Calculated properties

single Cl2 molecule on freestanding ML h-BN with one O-substituted nanopore (central N + 3 nearest neighbors removed, 6 edge atoms replaced), at the penetration transition state | r²SCAN+rVV10 (remark: within the noise) | harmonic wavenumber of the guest with the sheet held still (4th highest mode): 70 cm-1 | harmonic wavenumber of the guest with the sheet held still (5th highest mode): 46 cm-1 | imaginary wavenumber along the path with the sheet held still: 89 cm-1
one Ar atom on free-standing graphene with a six-atom hole (one ring), at the transition state for passing through | r²SCAN+rVV10 | harmonic wavenumber of the guest with the sheet held still (highest mode): 137 cm-1 | harmonic wavenumber of the guest with the sheet held still (2nd highest mode): 131 cm-1